Calculated properties

Q: What does r2SCAN+rVV10 give for the band of the bend of OH bonded to Si (mixed with the Si-O stretch of OH bonded to Si; motion of the slab's own bonds; the higher in wavenumber of 2 such; 4 modes per cell) at the reacting site before the step O-SiMe3* + AlCl3 → O-AlCl2* + SiMe3Cl (earlier: SiMe3(NMe2) binds at O-H and loses NMe2 as HNMe2) on (101) surface of α-cristobalite SiO2 with 4.9 Q³ silanols/nm² (supercell cross-section 1.6 nm²) (remark: such values missed their lab check in r2SCAN+rVV10)?
A: The intensity-weighted band centre (harmonic) is 983 1/cm.